At the r²SCAN level, Nb2CoAu (P4/mmm) shows a width of hyperbolic range of 0.00 eV and a mean interband ε2 from 800 to 2500 nm of 43.